Simulation summary

Calculations on Rh2LaSi2 (space group No. 139) with MACE-MPA-0 (machine-learned potential) yield a volume per atom of 17.8 A^3/atom. Calculations on B2 nickel monoaluminide with WC yield a density of electronic states g(E) within roughly 0.2 eV on either side of the Fermi level of 0.408 states/eV per atom and a mean Fermi speed of 7.117 10⁵ m/s.